DFT results

| Formula | Symmetry | Case | Functional | Remark | Theoretical lowest direct bandgap [eV] | experimental value |
|---|---|---|---|---|---|---|
| monoclinic CdPb6Se8Zn | P2/m, No. 10 | - | DFT-PBE | - | 0.484 | - |
| hexagonal InO3Sc | P63/mmc, No. 194 | same cell size and shape as InAlO3 | DFT-PBEsol | - | 3.361 | - |
| tetragonal SnS2 (tin disulfide) | I-42d, No. 122 | -1.5% biaxial strain parallel to (100) | HSE06@PBE | - | 2.579 | unstrained SnS2 (CdI2 type (C6), P-3m1): smallest direct gap 2.88 eV (direct transition, optical absorption) |
| rhombohedral PbNb2O6 (lead metaniobate) | R3, No. 146 | +1.5% biaxial strain parallel to (0001) | PBE0@PBE | - | 5.198 | - |
| tetragonal LaAsO4 (lanthanum arsenate) | I41/amd, No. 141 | external pressure of 12 GPa | HSE06+D3(BJ)-ATM | - | 6.495 | - |
| trigonal Cu2GaO4Sc | P-3m1, No. 164 | - | GW (G0W0 from PBEsol) | - | 2.563 | - |
| orthorhombic KSbO3 (potassium metaantimonate) | Pnma, No. 62 | - | PBE+D3 | doubtful: the gap is so narrow that the bands may be crossed or inverted | 0.130 | - |
| monoclinic AlGaLa2O6 | C2/m, No. 12 | -0.5% biaxial strain parallel to (001) | DFT (LDA) | - | 3.960 | - |
| Cs4HfSnCl12 | R-3m | - | HSE06@PBE | - | 4.347 | - |
| cubic barium titanate | Pm-3m, No. 221 | - | GW (G0W0 from PBE) | - | 3.147 | band gap 3.41 eV (thermal gap from high-temperature equilibrium conductivity (above 600 C), conductivity minimum vs PO2) |
| orthorhombic In5N6Sc | Pmm2, No. 25 | - | B3LYP | - | 1.474 | - |
| orthorhombic Al2LuO6Y | Imm2, No. 44 | same cell size and shape as LaYAl2O6 | hybrid DFT (HSE06) | - | 5.910 | - |